Calculated properties

orthorhombic arsenic pentasulfide (space group Fdd2), element: S, site: S2
functional: BSE on r²SCAN
energy of the first S K-edge peak below the conduction band minimum (BSE): 1.5 eV
sulfur K-edge XANES linear dichroic signal: 0.32 Mb